Computed values

* dissociation AlH(Me-amd)* → AlH* + Me-amd* on the Al/Ru-terminated RuAl(110) surface, Me-amd: N,N'-dimethylacetamidinate: optB88-vdW//rev-vdW-DF2 (remark: the same calculation in rev-vdW-DF2 missed its lab check; only an estimate, as no saddle converged) activation energy (Ea) relative to the adsorbed reactant state 1.05 eV
* splitting of adsorbed Al(acac)(CH₃) into Al(acac)* and CH₃* on the (100) surface of rhodium, acac: acetylacetonate: optB88-vdW//rev-vdW-DF2 (remark: the same calculation in rev-vdW-DF2 missed its lab check) activation energy (Ea) relative to the adsorbed reactant state 0.84 eV
* H₂* → 2 H* on CH₃-precovered Ru(0001) (6.9 CH₃/nm²), cell cross-section 1.02 nm^2: RPBE//rev-vdW-DF2 activation energy (Ea) relative to the adsorbed reactant state 0.02 eV, reverse barrier referenced to the products adsorbed separately 0.31 eV, saddle-point energy with respect to the gaseous reactant -0.09 eV, transition-state energy relative to that on the clean surface, both referenced to the gas phase 0.16 eV
* surface reaction HCOOH_ads → CHOH_ads + O_ads on single-crystal Ir(100): r2SCAN+rVV10//rev-vdW-DF2 (remark: the same calculation in rev-vdW-DF2 missed its lab check) activation energy (Ea) relative to the adsorbed reactant state 0.55 eV, saddle-point energy with respect to the gaseous reactant -0.51 eV